| crystal | space group | case | method | result |
|---|---|---|---|---|
| Fe₆Co₂Pd₃Ni | P4mm | - | DFT (r2SCAN) | density of states within about 0.4 eV of the Fermi energy 0.609 states/eV per atom; spin polarization near E_F -59.40 %; maximum atom-resolved spin moment 3.175 μB |
| NiSeS5F2 | P1 | - | hybrid DFT (HSE06) | calculated VBM–CBM gap 2.4 eV |
| TiNb4C4 | I4/m | - | hybrid DFT (HSE06) | density of states within about 0.4 eV of the Fermi energy 0.309 states/eV per atom |
| MgZn7S7Te | P1 | neutral S vacancy (site 3 of 7), 32-atom cell | evGW@r²SCAN | calculated largest eigenvalue gap in the neighborhood of the Fermi level 2.373 eV; calculated E_gap (HOMO-LUMO) 2.373 eV |